With optB86b-vdW, we obtain for RuMnO4 [Cmmm] (remark: doubtful: it includes the strain energy of another functional's geometry) an E_f of -1.6 eV atom⁻¹.